Computed values

According to r2SCAN+rVV10, Ba2CuTe2F2 [P-4m2] has a unscreened plasma energy of free electrons of 2.13 eV, a least unscreened plasma energy over polarisations of 0.44 eV, a lowest plasmon of 1.06 eV, a width of clear window above plasmon of 0.30 eV, a sunlight absorbed by an opaque piece of 78 % and a daylight through a 10 nm film of 82 %.
At the r2SCAN + SOC level, Rb2ZrCl2F4 [C2/m] shows a valence spin splitting of 0.00 meV, a valence spin splitting coefficient α of 0.00 eV Å, a conduction spin splitting of 0.00 meV and a conduction spin splitting coefficient α of 0.00 eV Å.
According to r²SCAN, Sr2PdZnAl6 [R-3] has an electrons per atom (filled shells, Pd 4d) of 9.4, a band centre from the Fermi level (filled shells, Pd 4d) of -4.53 eV, an electrons per atom (filled shells, Zn 3d) of 9.9, a band centre from the Fermi level (filled shells, Zn 3d) of -7.71 eV, an electrons per atom (filled shells, Al 3p) of 2.5 and a band centre from the Fermi level (filled shells, Al 3p) of -3.38 eV.
At the r²SCAN level, Sc3V2Si3 [P63/mcm] shows a calculated band gap of 0.00 eV.
At the r2SCAN+U shifted to the HSE06 gap level, CaVF5 [P21/c] shows a refractive index at 589 nm (along c) of 1.45, a refractive index at 589 nm (perpendicular to the bc plane) of 1.50 and a refractive index at 589 nm (along b) of 1.50.
According to r²SCAN, BaNi2Si2 [P4/nmm] has an electrons per atom (filled shells, Ba 5p) of 6.0, a band centre from the Fermi level (filled shells, Ba 5p) of -13.42 eV, an electrons per atom (filled shells, Ni 3d) of 8.9, a band centre from the Fermi level (filled shells, Ni 3d) of -2.22 eV, an electrons per atom (filled shells, Si 3p) of 3.2 and a band centre from the Fermi level (filled shells, Si 3p) of -3.20 eV.
At the r2SCAN+U level, Sr2MnAsO6 [I4/m] shows a mean Bader basin volume (Sr) of 15.0 Å³, a mean Bader basin volume (Mn) of 7.7 Å³, a mean Bader basin volume (As) of 5.9 Å³ and a mean Bader basin volume (O) of 11.9 Å³.
According to r2SCAN shifted to the HSE06 gap, irarsite (IrAsS) [P213] has a direct absorption at 589 nm of 0.00 per μm and an efficiency of an ideal solar cell 0.5 μm thick by direct absorption of 4.7 %.
According to r²SCAN, BaThWN4 [P21/m] has an electron mass (along b) of 0.91 m_e, an electron mass (at 14° from c) of 0.97 m_e and an electron mass (at 14° from the normal to the bc plane) of 3.6 m_e.
At the r²SCAN level, YSc2MgPt4 [R-3m] shows a colour CIELAB (L*) of 80, a colour CIELAB (a*) of 0.00, a colour CIELAB (b*) of 13 and a colour CIELAB (C*) of 13.
At the r²SCAN level, TaPd6Al [P4/mmm] shows a nearest neighbours (Pd–Pd) of 2.75 Å, a nearest neighbours (Ta–Pd) of 2.75 Å and a nearest neighbours (Pd–Al) of 2.76 Å.
According to r²SCAN, CaGeWO6 [P-31c] has an electron effective mass of 1.00 m_e.
At the r²SCAN level, TiTaAlC [P-6m2] shows a formation energy of -0.73 eV/atom.
According to r²SCAN, ZrVIr [Amm2] has a plasma frequency of 1.93 eV, a rms Fermi velocity of 2.07 ×10⁵ m/s, a resistivity times mean free path of 30.4 ×10⁻¹⁶ Ω m², a lowest plasma frequency of 1.82 eV, a highest plasma frequency of 2.10 eV and a resistivity times mean free path along best axis of 29.2 ×10⁻¹⁶ Ω m².
At the r²SCAN level, La2Ni3AlSn4 [P-4m2] shows a mean Bader charge (La) of 1.49 e, a mean Bader charge (Ni) of -0.62 e, a mean Bader charge (Al) of 1.20 e and a mean Bader charge (Sn) of -0.58 e.
At the r2SCAN+rVV10 level, BaZnSn2F8 [P-1] shows an electron mass within layers of 1.0 m_e, an electron density of states mass of 1.4 m_e, an effective density of conduction states at 300 K of 4.4e+19 per cm³, a distance to the next conduction band of 0.32 eV, a hole mass of 2.1 m_e and a hole mass within layers of 1.4 m_e.